DFT results

compound & case & theory & result \\
\hline
gaseous ReO3(OMe)⁺ & doublet, cation of: methoxotrioxorhenium & ωB97X-D3(BJ) & shortest Re-O distance (center to ligand) 1.663 Å; longest Re-O distance (center to ligand) 1.840 Å; smallest O-Re-O angle 104 degrees; largest O-Re-O angle 112 degrees \\
gaseous ReO3(OH) & name: hydroxotrioxorhenium & ωB97X-D3(BJ) & shortest Re-O distance (center to ligand) 1.690 Å; longest Re-O distance (center to ligand) 1.866 Å; smallest O-Re-O angle 107 degrees; largest O-Re-O angle 110 degrees \\
gaseous ReO3(OMe) & name: methoxotrioxorhenium & ωB97X-D3(BJ) & shortest Re-O distance (center to ligand) 1.693 Å; longest Re-O distance (center to ligand) 1.846 Å; smallest O-Re-O angle 108 degrees; largest O-Re-O angle 111 degrees \\
gaseous ReO3(NH2)⁻ & doublet, anion of: amidotrioxorhenium & ωB97X-D3(BJ) & shortest Re-O distance (center to ligand) 1.730 Å; longest Re-O distance (center to ligand) 1.771 Å; Re-N distance 1.954 Å; smallest N-Re-O angle 88 degrees; largest N-Re-O angle 113 degrees; smallest O-Re-O angle 111 degrees \\